Simulation summary

Ga₂S₂Te in No. 109 was studied in r2SCAN+D3(BJ), where its calculated widest gap near the Fermi level equals 2.485 eV and its calculated gap between filled and empty levels equals 2.485 eV. Within HSE06, O incorporated on the N sublattice (O_N) in Hf₂ZrCN₂ in No. 12 (site fraction 1/10) is found to have a density of states within about 0.4 eV of the Fermi level of 0.222 states/eV per atom. A neutral Ga self-interstitial (Gaᵢ) in GaB₄P₅ in No. 160 (periodic cell with 40 atoms) was studied in r2SCAN, where its largest shift of a host atom equals 1.422 Å. Within HSE06, D022 MoNi₃ is found to have a density of states within about 0.4 eV of the Fermi level of 0.525 states/eV per atom. Within BLYP, CdCuBi₄S₈ in No. 12 is found to have a density of states within about 0.4 eV of the Fermi level of 0.295 states/eV per atom. La3Pt9ZnB2 in P-3m1 was studied in r2SCAN+SOC, where its density of states within about 0.4 eV of the Fermi level equals 0.228 states/eV per atom. Within r2SCAN, Ca₃Ga₂P₄ in No. 15 is found to have a hole mass (harmonic mean over directions) of 0.321 m_e. Pd incorporated on the Ni sublattice (Pd_Ni) (4-fold site) in Ca₂CoNi₃As₄ in No. 21 (site fraction 1/9) was studied in r2SCAN, where its lattice constant a equals 5.839 Å, its lattice constant b equals 5.844 Å, its lattice constant c equals 9.626 Å, its mean distance from the doped site to its 4 nearest neighbours equals 2.536 Å and its change in volume per atom equals 1.364 %. Within r2SCAN+D3(BJ)-ATM, Ge incorporated on the Ga sublattice (Ge_Ga) in In₃Ga₂N₅ in No. 119 (site fraction 1/10) is found to have a calculated widest gap near the Fermi level of 0.359 eV and a calculated gap between filled and empty levels of 0.000 eV. Within mBEEF, RbLi₂AcBiSb in No. 12 (remark: doubtful: it includes the strain energy of another functional's geometry) is found to have an energy of mixing from RbLi2AcBi2 and RbLi2AcSb2 in the P-3m1 structure of 0.169 meV/atom. ZrTi₅Ge₃ in No. 38 was studied in SevenNet-l3i5 (machine-learned potential), where its shear modulus (Hill average) equals 37.89 GPa, its Young's modulus (Hill average) equals 103.0 GPa, its highest zone-centre vibration of the computed cell equals 290.2 cm⁻¹, its energy of mixing from Zr2Ge and Ti2Ge in the P-62m structure equals 52.61 meV/atom, its Poisson's ratio (Hill average) equals 0.359 and its longitudinal speed of sound in a polycrystal equals 5.414 km/s. Within HSE06, Sc2SbSe in R-3m is found to have a density of states within about 0.4 eV of the Fermi level of 0.376 states/eV per atom. A sheet of SnAsSe3 in P63mc (3 layers) was studied in rev-vdW-DF2, where its calculated band gap equals 0.00 eV. A neutral P vacancy defect (Vac_P) in Zr₅Sb₃P in No. 193 (36-atom supercell, elemental reference states) was studied in PBEsol, where its defect formation energy equals 1.74 eV. Within SevenNet-0 (machine-learned potential), Cu₃Ag₃Sn₂ in No. 25 is found to have a volume of 17.0 Å³ per atom. Ba₆RhPd in No. 12 was studied in r2SCAN, where its density of states within about 0.4 eV of the Fermi level equals 0.741 states/eV per atom.